DFT results

According to DFT (r2SCAN), monoclinic P1 Pt1 S2 Y4 (space group P2/m, no. 10) has a formation energy of -1.90 eV atom⁻¹.
At the r²SCAN+U level, triclinic Mn2 O11 P3 (space group P-1, no. 2) shows a formation energy of -2.24 eV atom⁻¹.
According to DFT (r2SCAN), monoclinic Cr1 Fe3 Pd6 (space group P21/m, no. 11) has a formation energy of -0.10 eV atom⁻¹.
According to r²SCAN+rVV10, triclinic Eu1 H4 O8 P2 (space group P1, no. 1) has a formation energy of -2.10 eV atom⁻¹.
At the r²SCAN+U level, trigonal Co1 F6 Ni1 Zn1 (space group P-31c, no. 163) shows a formation energy of -2.39 eV atom⁻¹.
At the DFT (r2SCAN) level, full-Heusler LiPd2Ge shows a formation energy of -0.58 eV atom⁻¹.
At the DFT (r2SCAN) level, monoclinic Al1 Ca2 Nb1 O6 (space group C2/m, no. 12) shows a formation energy of -3.28 eV atom⁻¹.
At the DFT (r2SCAN) level, YHf4Zn5 (space group P4/mmm) shows a formation energy of -0.25 eV atom⁻¹.
At the r²SCAN+rVV10 level, HgTaS2 (space group R-3m) shows a formation energy of -0.87 eV atom⁻¹.
According to r²SCAN+rVV10, C14H14Cl2N2OZn (space group P-1) has a formation energy of -0.21 eV atom⁻¹.
At the DFT (r2SCAN) level, rhombohedral Ag7 F31 Hf6 (space group R-3, no. 148) shows a formation energy of -3.18 eV atom⁻¹.
At the r²SCAN+rVV10 level, tetragonal Br4 I2 K2 Se1 (space group I4/m, no. 87) shows a formation energy of -0.92 eV atom⁻¹.
At the DFT (r2SCAN) level, cubic Hf1 Ni1 Sb1 (space group F-43m, no. 216) shows a formation energy of -0.57 eV atom⁻¹.
According to r²SCAN+U, monoclinic F6 U1 Zn1 (space group C2/m, no. 12) has a formation energy of -3.42 eV atom⁻¹.
At the DFT (r2SCAN) level, orthorhombic La3 Mg3 Sc2 (space group Immm, no. 71) shows a formation energy of -0.03 eV atom⁻¹.
At the DFT (r2SCAN) level, orthorhombic Ge6 Nb2 V1 (space group C222, no. 21) shows a formation energy of -0.25 eV atom⁻¹.
According to r²SCAN+rVV10, orthorhombic As3 Te1 Y4 (space group Pmmm, no. 47) has a formation energy of -1.79 eV atom⁻¹.
At the r²SCAN+U level, monoclinic Ba2 Ce1 Co2 O6 (space group C2/m, no. 12) shows a formation energy of -2.50 eV atom⁻¹.
According to DFT (r2SCAN), orthorhombic Ir2 Pt1 Rh1 (space group Pmm2, no. 25) has a formation energy of 0.00 eV atom⁻¹.
According to DFT (r2SCAN), monoclinic Ga1 Ge4 La4 Ni2 (space group C2/m, no. 12) has a formation energy of -0.78 eV atom⁻¹.
According to DFT (r2SCAN), tetragonal Ca2 P3 Pt7 Sc1 (space group I-4m2, no. 119) has a formation energy of -1.15 eV atom⁻¹.
According to DFT (r2SCAN), orthorhombic B14 Mg1 Y1 (space group Imma, no. 74) has a formation energy of -0.25 eV atom⁻¹.
According to DFT (r2SCAN), cubic Ba1 Pt4 Si12 (space group Im-3, no. 204) has a formation energy of -0.39 eV atom⁻¹.
According to DFT (r2SCAN), Sc6Co5Ru (space group Immm) has a formation energy of -0.34 eV atom⁻¹.
At the r²SCAN+rVV10 level, NaLiPaCl6 (space group P-31c) shows a formation energy of -2.23 eV atom⁻¹.
At the r²SCAN+rVV10 level, monoclinic C2H2N4O2 (space group P21/c, no. 14) shows a formation energy of -0.05 eV atom⁻¹.
According to r²SCAN+U, rhombohedral Cu3 F12 Fr2 Sn1 (space group R-3m, no. 166) has a formation energy of -2.44 eV atom⁻¹.
According to r²SCAN+rVV10, triclinic C6H3KN8O9 (space group P-1, no. 2) has a formation energy of -0.23 eV atom⁻¹.
At the DFT (r2SCAN) level, Rb2NaAsF6 (space group Fm-3m) shows a formation energy of -2.69 eV atom⁻¹.
According to r²SCAN+rVV10, monoclinic Au4 Bi2 Sr3 (space group C2/m, no. 12) has a formation energy of -0.78 eV atom⁻¹.
According to DFT (r2SCAN), La3RuCu (space group C2/m) has a formation energy of -0.19 eV atom⁻¹.
According to DFT (r2SCAN), monoclinic Ag1 Cu1 F3 (space group C2/m, no. 12) has a formation energy of -1.56 eV atom⁻¹.